hexagonal close-packed aluminium, neutral hydrogen interstitial (H_i), 48-atom cell, μi = μi(pure element) by DFT-r2SCAN (remark: doubtful: it includes the strain energy of another functional's geometry) -> formation energy 0.80 eV
SnTiSrBaO6 in Pmm2, neutral missing oxygen atom (v_O) (next to 1 Ti), 30-atom cell, μi = μi(pure element) by DFT-r2SCAN (remark: doubtful: it includes the strain energy of another functional's geometry) -> formation energy 6.28 eV
tungsten(IV) sulfide in P6_3/mmc, neutral missing sulfur atom (v_S), S-rich environment, 24 atoms per supercell by DFT-PBE (remark: doubtful: it includes the strain energy of another functional's geometry) -> formation energy 2.94 eV
ordered SbSBr0.25I0.75 in Pm, neutral iodine on the sulfur site (I_S) (site 3 of 4), 24-atom cell, μi = μi(pure element) by PET-OMAD-S+D3(BJ) (machine-learned potential) -> formation energy 0.60 eV
ordered Ge1.5Si1.5N4 in P-6, neutral silicon on the nitrogen site (Si_N) (next to 3 Si), 28-atom cell, μi = μi(pure element) by optB86b-vdW (remark: doubtful: it includes the strain energy of another functional's geometry) -> formation energy 8.03 eV
Nb2CN in Imm2, neutral missing nitrogen atom (v_N), 32-atom cell, μi = μi(pure element) by r²SCAN+D3(BJ)-ATM (remark: doubtful: it includes the strain energy of another functional's geometry) -> formation energy 3.74 eV
PdSeS in P2_1/c, neutral missing sulfur atom (v_S), 24-atom cell, μi = μi(pure element) by PET-OMat-S (machine-learned potential) (remark: doubtful: it includes the strain energy of another functional's geometry) -> formation energy 1.91 eV
dipotassium selenide in I4/mmm, neutral missing selenium atom (v_Se), +1.5% biaxial (001) strain, 24-atom supercell, K-rich conditions by DFT (LDA) (remark: doubtful: it includes the strain energy of another functional's geometry) -> formation energy 0.37 eV
MoW2N3 in P-6m2, neutral missing molybdenum atom (v_Mo), 24-atom cell, μi = μi(pure element) by DFT (LDA) -> formation energy -0.64 eV
InAlB2P4 in R3m, neutral Al vacancy, 32-atom cell, from the pure elements by DFT-r2SCAN -> formation energy 3.16 eV
ordered Sn0.5Si0.5O2 in Cmmm, neutral oxygen self-interstitial (O_i), 24-atom cell, μi = μi(pure element) by DFT-PBE -> formation energy 1.89 eV
ordered Sn0.125Si0.875C in Pm, neutral missing silicon atom (v_Si) (site 5 of 7), 32-atom cell, μi = μi(pure element) by vdW-DF2 (remark: doubtful: it includes the strain energy of another functional's geometry) -> formation energy 5.59 eV